First-principles data

AsPO2F2 (P1) by rVV10 (remark: doubtful: the cell and its end members may not have kept one structure) -> energy relative to the composition-weighted average of AsOF and POF in their Cc forms -16.80 meV per atom